DFT results

With r2SCAN, we obtain for MgCuVO4 (Cmcm) a V/N of 11.0 Å^3/atom. Calculations on Rh2AgZn3 (P4/mmm) with HSE06 yield a V/N of 14.2 Å^3/atom. Calculations on TiNbCoAl5 (P4/mmm) with r²SCAN+rVV10 yield a V/N of 14.9 Å^3/atom. Calculations on In2ZnZrN4 (Pm) with r2SCAN yield a V/N of 14.7 Å^3/atom.